{"compound": "diamond cubic elemental silicon", "system": "substitutional iron (Fe_{Si}), charge 0, spin 2, about Cs symmetry, nucleus: Si with 4 Si at 2.34 to 2.36 Å, 3.87 Å from the atom with the most spin, mean of 2 alike", "method": "PBEsol on HSE06 geometries", "remark": "not a gapped ground state in this method; the isotropic part lacks core polarization", "²⁹Si isotropic hyperfine coupling constant [MHz]": -4.95, "²⁹Si anisotropic HFCC A_aniso (A∥ = A_iso + 2A_aniso) [MHz]": -0.91}